Simulation summary

We ran r2SCAN+rVV10 on a Sb adatom on bare InAs(110) and found that its shortest interatomic distance to As at the top of the lowest hopping barrier is 2.82 Å, its height h at the TS of the most favorable hop, above the top atom of the clean surface is 1.21 Å, its atoms-in-molecules (AIM) charge at the saddle point of the minimum-barrier hop is 0.11 e and its magnitude of the adatom's Hirshfeld spin moment at the transition state of the lowest-barrier hop is 0.39 Bohr magnetons.

When P21/c ZrO2 (coherent with the (101) plane of the polar phase at -2% biaxial strain, in its own most stable orientation) is calculated with HSE06 on r2SCAN+rVV10 geometries (remark: not checked against measurements; the monoclinic phase is strongly distorted), the HOMO offset relative to the polar Pca2_1 film, with levels aligned at the anions is -0.17 eV and the conduction band minimum relative to that of the polar Pca21 film (aligned at the anions) is 0.23 eV.

We ran r2SCAN on Nb migration by the vacancy mechanism in HfC [Fm-3m] (on Hf's site, paired with a vacancy of Hf) (remark: this method missed its lab check) and found that its extrinsic diffusion activation energy (fixed vacancy concentration) is 5.96 eV.

We ran DD-PBE0 on HSE06 geometries on a Mn_Al center in alpha-alumina (charge +1, spin 3/2, about C3 symmetry, nucleus: O with 3 Al at 1.88 to 2.02 Å and 1 Mn at 1.92 Å, 1.92 Å from the atom with the most spin, mean of 3 alike) (remark: the sign means little, as η is near 1) and found that its e²qQ/h for ¹⁷O is -3.49 MHz.